Calculated properties

SiO$_2$ on pseudomorphic Si$_{0.5}$Ge$_{0.5}$(001) with the in-plane lattice constant of Si, Si dangling bond (backed by two Si and one Ge, a centre of the Pb family) near the interface, 0.9 Å into the Si0.5Ge0.5 from interface 1, total charge -1, reaction: Si-H + H in a bond of the channel → bare Si + H2 by HSE06 hybrid DFT (remark: one path at one site in one model; the bonds that change differ from those named; this method missed its lab check) -> forward barrier 0.92 eV
dangling bond of C3≡Si• type near the SiO$_2$/4H-SiC(1$\bar{1}$00) interface, 0.2 Å into the 4H-SiC from interface 1, total charge 0, reaction: Si• + H2O → Si-OH + H by HISS (remark: one path at one site in one model; not checked against measurements) -> forward barrier 1.41 eV
a Ga dangling bond (backed by three N) near the interface of SiO2 on the polar faces of GaN, 0.7 Å into the GaN from interface 1, the Ga face, (0001), of GaN against SiO2, total charge 0, reaction: among the atoms of Ga-H + H′2, a step that breaks Ga-O, Ga-H and H-H and forms Ga-H and H-H by r2SCAN meta-GGA (remark: one path at one site in one model; a more direct path may be much lower; not checked against measurements) -> forward barrier 0.86 eV
O vacancy near the amorphous HfO$_2$/amorphous SiO$_2$ interface, 0.6 Å into the amorphous HfO2 from interface 2, total charge +2, reaction: H in the O vacancy + H on a nearby anion → the vacancy + H2 by r2SCAN meta-GGA (remark: one path at one site in one model; may include a change elsewhere in the stack; an end point may not be fully relaxed; the reactants have a lower arrangement; not checked against measurements) -> forward barrier 1.21 eV
an O vacancy near the interface of amorphous SiO2 on β-Ga2O3(-201), 0.4 Å into the amorphous SiO2 from interface 1, total charge +2, reaction: H in the O vacancy + H on a nearby anion → the vacancy + H2 by HISS (remark: one path at one site in one model; an end point may not be fully relaxed; more than one step, with one saddle converged; the reactants have a lower arrangement; not checked against measurements) -> forward barrier 0.63 eV
threefold-coordinated Si with a dangling bond and three Si neighbours near the interface of SiO$_2$ with Si$_{0.75}$Ge$_{0.25}$(001) pseudomorphically strained to Si, 0.8 Å into the Si0.75Ge0.25 from interface 2, total charge 0, reaction: Si-H + NH3 → Si-NH2 + H2 by HSE06 hybrid DFT (remark: one path at one site in one model; not checked against measurements) -> forward barrier 1.00 eV, reverse barrier 0.91 eV, reaction energy (final less initial state) 0.09 eV
As dangling bond (backed by one Al, one Ga and one In) near the interface of Al$_2$O$_3$ on As-terminated In$_{0.5}$Ga$_{0.5}$As(001), 1.0 Å into the In0.5Ga0.5As from interface 2, the lower As-terminated (001) face of In0.5Ga0.5As against Al2O3, total charge 0, reaction: As• + H2S → As-SH + H by RPBE (remark: one path at one site in one model; the released atom ends up bonded, not free; an end point may not be fully relaxed; more than one step, with one saddle converged; the path dips below its start; HSE06 and r2SCAN have different tops; not checked against measurements) -> forward barrier 0.63 eV
Si DB backed by three Si atoms near the Si(001)/HfO$_2$ interface, 0.7 Å into the Si from interface 2, the lower (001) face of Si against HfO2, total charge 0, reaction: Si-H → H in one of that atom's back bonds by RPBE (remark: one path at one site in one model; the same calculation in HSE06 missed its lab check) -> forward barrier 1.15 eV
an O vacancy near the interface of HfO2/SiO2 on Si(110), 0.9 Å into the amorphous HfO2 from interface 2, the first interface of SiO2 with HfO2, total charge +1, reaction: H in the O vacancy → the vacancy + H on a nearby anion by HISS (remark: one path at one site in one model; not checked against measurements) -> forward barrier 3.38 eV